DFT results

MACE-MPA-0 (machine-learned potential) run on 2H-silver gallium oxide finished: formation energy = -1.38 eV/atom
HSE06 run on VWO₄ (vanadium tungsten oxide) (space group #11), 4/4 superlattice (remark: doubtful: it includes the strain energy of another functional's geometry) finished: formation energy = -2.13 eV/atom